DFT results

r2SCAN+rVV10 run on hydroxylated (0001) surface of hexagonal La2O3 with 10.0 OH groups per nm², reaction O-H* + O-AlEt2* → (O)2AlEt* + C2H6 (later ligand exchange; following O-H* + AlEt3 → O-AlEt2* + C2H6; the grafted Al is bonded to one O and one OH of the surface), 1.20 nm² cell (remark: may be largely strain; other bonds change too) finished: length of the new Al-O bond in the product = 1.77 Å
r2SCAN+rVV10 run on 4H-SiC(0001), with one OH on each top Si atom, reaction O-H* + AlMe3 → O-AlMe2* + CH4 (first ligand exchange), 0.98 nm² cell (remark: on the hexagonally stacked one of this polytype's two terraces) finished: length of the new Al-O bond in the product = 1.79 Å